First-principles data

Q: What does r²SCAN give for SrMgGa$_3$ [No. 63]?
A: The dip position in the reflection spectrum is 500 nm and the reflectance at the dip is 45 %.

Task: estimate the r²SCAN result for ScHf$_3$Pt$_{12}$ [No. 123].
Answer: dip position in the reflection spectrum 530 nm and reflectance at the dip 53 %

Task: estimate the r²SCAN result for Nb$_8$Ga [No. 69].
Answer: dip position in the reflection spectrum 390 nm and reflectance at the dip 49 %

Q: What does r²SCAN give for SrLa$_2$Ir [No. 166]?
A: The dip position in the reflection spectrum is 430 nm and the reflectance at the dip is 29 %.

Task: estimate the r²SCAN result for LaYAgZn [No. 99].
Answer: dip position in the reflection spectrum 490 nm and reflectance at the dip 48 %

Q: What does r²SCAN give for Y2Pd3 [Immm]?
A: The dip position in the reflection spectrum is 420 nm and the reflectance at the dip is 41 %.

Task: estimate the r²SCAN result for LiSrMgSn2 [I-4m2].
Answer: dip position in the reflection spectrum 420 nm and reflectance at the dip 40 %

Q: What does r²SCAN give for Mg5ZnIn4 [P4/mmm]?
A: The dip position in the reflection spectrum is 460 nm and the reflectance at the dip is 81 %.

Task: estimate the r²SCAN result for Cu$_2$AgAu [No. 123].
Answer: dip position in the reflection spectrum 420 nm and reflectance at the dip 44 %

Task: estimate the r²SCAN result for Ag$_3$Cd$_4$ [No. 71].
Answer: dip position in the reflection spectrum 520 nm and reflectance at the dip 70 %

Task: estimate the r²SCAN result for LiPaIr [No. 129].
Answer: dip position in the reflection spectrum 580 nm and reflectance at the dip 42 %

Q: What does r²SCAN give for NiCuP [No. 216]?
A: The dip position in the reflection spectrum is 460 nm and the reflectance at the dip is 30 %.

Q: What does r²SCAN give for InGaRhS$_4$ [No. 74]?
A: The dip position in the reflection spectrum is 720 nm and the reflectance at the dip is 21 %.

Q: What does r²SCAN+rVV10 give for TeSe [I4/m]?
A: The dip position in the reflection spectrum is 700 nm and the reflectance at the dip is 57 %.

Task: estimate the r²SCAN+rVV10 result for Y$_3$Te$_2$Se [No. 139].
Answer: dip position in the reflection spectrum 440 nm and reflectance at the dip 14 %

Task: estimate the r²SCAN result for Sc3HfIr4 [I4/mmm].
Answer: dip position in the reflection spectrum 460 nm and reflectance at the dip 32 %